HSE06 + one-dimensional multiphonon theory gives an interstitial hydrogen atom in diamond-cubic germanium (net spin 1 μB at charge 0 and 0 μB at charge -1, in a metastable form at charge 0) (remark: one charge is never the lowest (negative U); from an extrapolated curve; other routes probably dominate; such values missed their lab check badly, and real capture can be far faster) a σ$_n$ (direct multiphonon, 300 K, q = 0) of 2e-23 cm², a σ$_n$ (direct multiphonon, 450 K, q = 0) of 4.8e-21 cm², a nonradiative electron capture coefficient at room temperature, direct multiphonon emission, for a center initially in charge state 0 of 5.1e-16 cm³/s and an activation energy of the electron capture cross-section near 300 K, charge state 0 of 0.38 eV. r2SCAN-D4//ωB97X-D3(BJ) gives the dissociative (e,2e) ionization of gas-phase Mn(OH)$_2$ to OH⁺ and neutral Mn(OH) (remark: not checked against measurements) a thermodynamic energy threshold E$_{thr}$ at 0 K of 17.26 eV. detailed balance with unit sticking on r2SCAN+rVV10//rev-vdW-DF2 gives CH$_3$CHCH$_2$ on the (211) surface of iridium (remark: the same calculation in rev-vdW-DF2 missed its lab check on binding energies) a desorption rate constant at 200 °C, log10(k/s⁻¹) of -6.4, a desorption rate constant at 300 °C, log10(k/s⁻¹) of -2.3 and a desorption rate constant at 400 °C, log10(k/s⁻¹) of 0.6. transition-state theory on HSE06-D3(BJ)//r2SCAN+rVV10 gives the reaction O-H* + HfCp(NMe2)3 → O-Hf(C5H5)(NMe2)2* + HNMe2 (HfCp(NMe2)3 = (cyclopentadienyl)tris(dimethylamido)hafnium) at a full inhibitor layer of 2,2,6,6-tetramethyl-3,5-heptanedione (enol) (bound by Hthd + OH* → C11H19O2* + H2O; 1.7 per nm²) on a-HfO$_2$ (6.7 OH/nm²) (1.19 nm² cell, gas at 10 Pa) (remark: not checked against measurements; from a constrained structure, not a true saddle; one patch of a glass that a learned potential made; with estimated vibrations) an activation energy for reaction out of the adsorbed state from the Arrhenius equation at 250 °C of 4.37 eV, a base-10 logarithm of the unimolecular rate constant from the adsorbed state in s⁻¹ at 250 °C of -34.0 and a log10 of the reaction probability at 250 °C of -46.7. LDA on r2SCAN+rVV10 geometries predicts that (0001)-oriented wurtzite Al$_{0.67}$Sc$_{0.33}$N between shorted (111)-oriented copper electrodes (8 cation planes thick, ordered alloy with zigzag chains of the rarer cation, fcc Cu strained to fit the film, abrupt single-domain model) (remark: the same calculation in HSE06 missed its lab check) has a φ$_{Bn}$ at the interface where P points from the electrode into the film of 1.35 eV, a Φ$_n$ (P pointing toward the interface) of 1.06 eV, a Φ$_p$ (P pointing away from the interface) of 1.35 eV and an E$_F$ − E$_V$ at the interface that the polarisation points towards of 1.65 eV. DFT-LDA gives Ge-doped t-ZrO$_2$ (P42/nmc) at 12.5% of cation sites, with dopants filling successive neighbouring cation planes perpendicular to the polar-phase c axis (stress-free, Zr28Ge4O64 cell) (remark: not checked against measurements) an ε$_∞$ (mean) of 5.44. CCSD(T)//ωB97X-D3(BJ) predicts that dissociative ionization of gas-phase MoHF$_4$ by electron impact to give MoHF$_3$⁺ + F + 2e⁻ (remark: not checked against measurements) has a thermodynamic energy threshold E$_{thr}$ at 0 K of 13.38 eV. r2SCAN+rVV10 predicts that a bilayer of MoSSe (Se-Mo-S from the bottom) on WSe2 with its upper layer shifted 7/12 of the cell's long diagonal from AbA AbA stacking (sites lettered from the bottom, anions in capitals, strained to a common lattice, AbA BcB is at 1/3) (remark: not checked against measurements) has an energy measured from that of the AbA BcB registry of 8.34 meV per unit cell, an interlayer distance between facing atomic planes of 3.355 Å and a Δφ (electrostatic potential in vacuum, above minus below) of -732.7 mV. r²SCAN gives Cd substituting for Al at the Σ5 (210)[001] symmetric tilt grain boundary in fcc Al (one Cd atom per 0.18 nm² of boundary, pulled along its normal at 0 K with the lateral lattice held, 32-site bicrystal 4.0 Å across at its narrowest with boundaries 15 Å apart, strain counted from the clean bicrystal's length) a distance between the Al-Al neighbours that the load stretches most (at 0% strain) of 2.62 Å and a max. cavity radius r$_{max}$ (to nearest nucleus, ε = 0%) of 2.4 Å. rev-vdW-DF2//r2SCAN+rVV10 gives HfI4 adsorbed on a full inhibitor layer of trimethoxy(propyl)silane (bound by Si(nPr)(OMe)3 → SiC6H15O3* + ½ H2; 1.9 per nm²), less one molecule per cell, on pristine Ru(0001) (1.57 nm² cell) (remark: not checked against measurements) a molecular E$_{ads}$, negative for exothermic adsorption of -4.55 eV. DD-RSH-CAM gives a germanium atom occupying a hafnium lattice site in HZO (P$\bar{1}$, triclinic) (an ordered alloy) an E(0/2-) - E$_{VBM}$ of 4.55 eV and an E$_{CBM}$ - E(0/2-) of 1.96 eV. r²SCAN predicts that the Rh(111) (fcc)/RuAl(110) (CsCl-type) contact (listed from the bottom up, matched at 10:5 surface cells, strained by up to 2.5%, close-packed rows parallel) (remark: an idealized interface) has a σ$_{Bader}$(Rh, bottom) of -4.6 e/nm² and a net Bader charge per unit area on the top RuAl of 4.6 e/nm².